DFT results

Task: estimate the rev-vdW-DF2 result for CH3O overlayer on Ti5Si3(0001) with both Si and Ti exposed (in-plane cell area 1.44 nm²).
Answer: work function for an areal density of 6.9 adsorbates per nm² 3.33 eV, work function for an areal density of 8.3 adsorbates per nm² 3.37 eV, work function for an areal density of 9.0 adsorbates per nm² 3.06 eV and average net Bader charge on each adsorbate at 9.0 nm^-2 -0.62 e

Q: What does r²SCAN give for a freestanding 0.66-nm-thick (112)-oriented thin film of niobium phosphide (NbP) (#109) (asymmetric slab of 6 atomic layers, ordered F adlayer (3.4 atoms/nm²) on the Nb-terminated top surface) (remark: this method missed its lab check on elements' work functions; magnetic here, unlike the bulk, perhaps spuriously)?
A: The (Φ_top + Φ_bottom)/2 is 4.49 eV.

Task: estimate the rev-vdW-DF2//r²SCAN+rVV10 result for initially adsorbate-free CoSi2(111) with an outermost Si-Co-Si trilayer, bearing 0.9 adsorbed I atoms per nm² (surface area of 1.10 nm² per cell).
Answer: electron work function 5.09 eV and change in surface work function compared with the surface before modification -0.21 eV

Q: What does rev-vdW-DF2//r²SCAN+rVV10 give for O adsorbed on clean Nb(110), coverage 19.6 nm⁻² (surface area of 0.92 nm² per cell) (remark: a rebuilt layer, which a real surface needn't reach; r2SCAN+rVV10 missed its lab check on level shifts)?
A: The electron work function is 4.68 eV and the change in surface work function compared with the surface before modification is -0.03 eV.

Q: What does RPBE on rescaled r²SCAN geometries give for a free-standing 2.93 nm thick (100) film of TiSi (Pnma) (36 atomic layers, both faces Ti-terminated and cut 0.86 Å above the next Si layer) (remark: this method missed its lab check on elements' work functions)?
A: The Φ is 2.80 eV.

Q: What does RPBE on rescaled r²SCAN geometries give for a freestanding 1.08-nm-thick (100)-oriented thin film of platinum dialuminide (PtAl2) (#225) (7 atomic layers, symmetric Al termination) (remark: this method missed its lab check on elements' work functions)?
A: The Φ is 3.84 eV.

Q: What does RPBE on rescaled PBEsol geometries give for a free-standing 2.94 nm thick (100) film of Ni (Fm-3m) (17 atomic layers) (remark: this method missed its lab check on elements' work functions)?
A: The Φ is 4.72 eV.

Q: What does RPBE on rescaled r²SCAN geometries give for a free-standing 1.14 nm thick (001) film of TaP (I41md) (8 atomic layers, unlike faces with the top one Ta-terminated, with 9 F atoms/nm² adsorbed in an ordered layer on the top face) (remark: this method missed its lab check on elements' work functions)?
A: The (Φ_top + Φ_bottom)/2 is 5.34 eV.

Task: estimate the rev-vdW-DF2 result for an adlayer of iPr-amd on Al-terminated NiAl(100) (1.49 nm² cell, iPr-amd: N,N'-diisopropylacetamidinate) (remark: a forced packing, past saturation).
Answer: work function for an areal density of 2.7 adsorbates per nm² 1.94 eV and average net Bader charge on each adsorbate at 2.7 nm^-2 -1.14 e

Task: estimate the r²SCAN+rVV10 result for TaN(100) slab (cubic polymorph), initially bare, with H surface coverage of 5.2 atoms per square nanometre (surface area of 0.77 nm² per cell) (remark: r2SCAN+rVV10's magnetism here may be an artefact; the slab may be too thin; the starting surface has a lower form).
Answer: electron work function 5.11 eV and change in surface work function compared with the surface before modification 1.99 eV

Q: What does PBEsol on rescaled r²SCAN geometries give for a freestanding 1.1-nm-thick (100)-oriented thin film of copper dialuminide (CuAl2) (#140) (11-layer slab, Al-terminated on both sides, outermost Al–Al interlayer spacing 1.09 Å before relaxation, ordered H adlayer on the top surface at 3.5 atoms/nm²) (remark: this method missed its lab check on elements' work functions; partly reconstructed from the ideal cut)?
A: The (Φ_top + Φ_bottom)/2 is 4.58 eV.

Task: estimate the RPBE//r²SCAN+rVV10 result for Cl-covered ZrN(100) at a coverage of 19.1 Cl atoms/nm², starting from the clean surface (surface area of 0.84 nm² per cell) (remark: a rebuilt layer, which a real surface needn't reach; its electronic state is in doubt; the slab may be too thin).
Answer: electron work function 4.32 eV and change in surface work function compared with the surface before modification 2.19 eV

Task: estimate the PBEsol on rescaled r²SCAN geometries result for a freestanding 2.95-nm-thick (001)-oriented thin film of niobium arsenide (NbAs) (#109) (thickness: 20 atomic layers, surfaces: nonequivalent, top termination: Nb) (remark: this method missed its lab check on elements' work functions).
Answer: (Φ_top + Φ_bottom)/2 4.48 eV

Task: estimate the rev-vdW-DF2 result for an adlayer of atomic H on Ir(100) (1.19 nm² cell).
Answer: work function for an areal density of 0.8 adsorbates per nm² 5.81 eV, average net Bader charge on each adsorbate at 0.8 nm^-2 -0.14 e, work function for an areal density of 2.5 adsorbates per nm² 5.80 eV, average net Bader charge on each adsorbate at 2.5 nm^-2 -0.14 e, work function for an areal density of 5.0 adsorbates per nm² 5.78 eV and average net Bader charge on each adsorbate at 5.0 nm^-2 -0.13 e

Task: estimate the rev-vdW-DF2 result for an adlayer of chd on Al/Ru-terminated RuAl(110) (1.77 nm² cell, chd: 1,3-cyclohexadiene) (remark: lies above a mixture of thinner and denser layers in rev-vdW-DF2).
Answer: work function for an areal density of 2.8 adsorbates per nm² 3.63 eV and average net Bader charge on each adsorbate at 2.8 nm^-2 -0.57 e

Q: What does rev-vdW-DF2//r²SCAN+rVV10 give for bare HfN(100) (0.81 nm² cell)?
A: The electron work function is 2.84 eV.

Q: What does RPBE on rescaled r²SCAN geometries give for a freestanding 1.1-nm-thick (001)-oriented thin film of zirconium disilicide (ZrSi2) (#63) (6-atomic-layer-thick film) (remark: this method missed its lab check on elements' work functions)?
A: The Φ is 4.16 eV.

Task: estimate the RPBE on rescaled r²SCAN geometries result for a free-standing 1.08 nm thick (0001) film of Os (P63/mmc) (5 atomic layers, with 7.7 N atoms/nm² adsorbed in an ordered layer on the top face) (remark: this method missed its lab check on elements' work functions).
Answer: (Φ_top + Φ_bottom)/2 5.46 eV

Task: estimate the rev-vdW-DF2 result for an adlayer of NO on Al-terminated Ni2Al3(10-11) (1.21 nm² cell) (remark: the surface itself rearranges).
Answer: work function for an areal density of 9.9 adsorbates per nm² 5.62 eV, average net Bader charge on each adsorbate at 9.9 nm^-2 -2.28 e, work function for an areal density of 10.8 adsorbates per nm² 5.77 eV and average net Bader charge on each adsorbate at 10.8 nm^-2 -2.15 e

Task: estimate the RPBE on rescaled r²SCAN geometries result for a freestanding [110]-oriented nanowire, 2 nm in diameter, of molybdenum disilicide (MoSi2) (#139) (Mo36Si70 per period, 106 atoms in total) (remark: this method missed its lab check on elements' work functions).
Answer: Φ 4.22 eV

Task: estimate the rev-vdW-DF2 result for an adlayer of MoO3 on Mo(321) (1.11 nm² cell) (remark: at best metastable in rev-vdW-DF2).
Answer: work function for an areal density of 5.4 adsorbates per nm² 6.03 eV and average net Bader charge on each adsorbate at 5.4 nm^-2 -1.24 e

Q: What does RPBE//r²SCAN+rVV10 give for N adsorbed on clean Ru(10-10), coverage 4.4 nm⁻² (surface area of 0.92 nm² per cell) (remark: r2SCAN+rVV10 missed its lab check on level shifts; r2SCAN+rVV10's magnetism here may be an artefact)?
A: The electron work function is 5.17 eV and the change in surface work function compared with the surface before modification is 0.61 eV.

Task: estimate the r²SCAN result for a freestanding 3.21-nm-thick (001)-oriented thin film of titanium trialuminide (Al3Ti) (#139) (D0₂₂ structure, 15 atomic layers, Al-terminated on both faces) (remark: this method missed its lab check on elements' work functions).
Answer: Φ 4.20 eV

Task: estimate the RPBE on rescaled r²SCAN geometries result for a freestanding [0001]-oriented nanowire, 2.05 nm in diameter, of molybdenum phosphide (MoP) (#187) (Mo37P36 per period, 73 atoms in total) (remark: this method missed its lab check on elements' work functions).
Answer: Φ 4.24 eV